Calculated properties

aluminum nitride, Mo_Al defect, charge +2, spin 1/2, about Cs symmetry, nucleus: N with 1 Mo at 1.88 Å and 3 Al at 1.95 to 2.01 Å, 1.88 Å from the atom with the most spin by PBEsol on HSE06 geometries -> isotropic ¹⁴N hyperfine coupling a -2.21 MHz, axial ¹⁴N hyperfine coupling b (A∥ = a + 2b) 1.51 MHz, quadrupole coupling eQVzz/h of ¹⁴N 0.56 MHz, net spin on the atom (in its Voronoi cell) 0.024 electrons